Simulation summary

| Formula | Case | Method | Hirshfeld ρ_s(F) | Hirshfeld ρ_s(I) |
|---|---|---|---|---|
| gaseous SiH2FI⁻ | doublet, anion of: fluoroiodosilane | ωB97X-D3(BJ) | 0.08 | 0.22 |